Simulation summary

Within GGA-PBE, the (110) surface of Ta in Im-3m (9.4 Å film) is found to have a mean nearest-neighbor separation of 2.790 Å, a slab thickness d between the centres of the outermost atoms of 6.832 Å and a minimum interatomic distance of 2.790 Å.
Within GGA-PBEsol, a thin (001)-oriented layer of GaN (gallium nitride) (ca. 8 Å thick, outermost gallium exchanged for aluminum) is found to have a mean nearest-neighbor separation of 2.033 Å, an out-of-plane distance between the outermost atoms of 6.279 Å and a nearest-neighbor distance between a substituted site and the rest of the film of 1.980 Å.
Within GGA-PBE, tetragonal PbPd$_{2}$As$_{2}$(100) surface in #129 (8.8-Å-thick slab) is found to have a mean nearest-neighbor separation of 2.628 Å, a slab thickness d between the centres of the outermost atoms of 6.943 Å and a minimum interatomic distance of 2.510 Å.
orthorhombic Ca$_{2}$GaSn(010) surface in #38 (6.8-Å-thick slab) was studied in GGA-PBEsol, where its mean nearest-neighbor separation equals 2.911 Å, its slab thickness d between the centres of the outermost atoms equals 4.736 Å and its minimum interatomic distance equals 2.674 Å.
Within GGA-PBEsol, the (110) surface plane of cubic V (vanadium) in #229 (12.6-Å-thick slab) is found to have a mean nearest-neighbor separation of 2.492 Å, a slab thickness d between the centres of the outermost atoms of 10.21 Å and a minimum interatomic distance of 2.466 Å.
Within PBE+D3(BJ), a 2D sheet of orthorhombic SrHfTe$_{6}$ in #38 (2 layers thick) is found to have a mean nearest-neighbor separation of 3.060 Å, an out-of-plane distance between the outermost atoms of 21.79 Å and an average spacing between adjacent layers of 12.64 Å.
orthorhombic PtPdSi$_{2}$(010) surface in #26 (6.1-Å-thick slab) was studied in GGA-PBE, where its mean nearest-neighbor separation equals 2.393 Å, its slab thickness d between the centres of the outermost atoms equals 4.782 Å and its minimum interatomic distance equals 2.362 Å.
orthorhombic Mn$_{2}$GaSi(100) surface in #31 (7.7-Å-thick slab) was studied in GGA-PBE, where its mean nearest-neighbor separation equals 2.437 Å, its slab thickness d between the centres of the outermost atoms equals 6.464 Å and its minimum interatomic distance equals 2.410 Å.
cubic Ba$_{2}$AgSb(110) surface in #225 (14.8-Å-thick slab) was studied in GGA-PBE, where its mean nearest-neighbor separation equals 3.551 Å, its slab thickness d between the centres of the outermost atoms equals 11.71 Å and its minimum interatomic distance equals 3.498 Å.
tetragonal Ga$_{2}$SbBi(110) surface in #122 (8.9-Å-thick slab) was studied in GGA-PBE, where its mean nearest-neighbor separation equals 2.707 Å, its slab thickness d between the centres of the outermost atoms equals 7.325 Å and its minimum interatomic distance equals 2.679 Å.
Within GGA-PBE, the (001) surface of Cu3Al in Pmmn (9.0 Å film) is found to have a mean nearest-neighbor separation of 2.556 Å, a slab thickness d between the centres of the outermost atoms of 7.351 Å and a minimum interatomic distance of 2.543 Å.
Within PBE+D3(BJ), a 2D sheet of rhombohedral ordered In$_{0.5}$Ga$_{0.5}$Se in #160 (layer count 1) is found to have a mean nearest-neighbor separation of 2.574 Å, an out-of-plane distance between the outermost atoms of 5.133 Å and a lattice parameter a of 3.892 Å.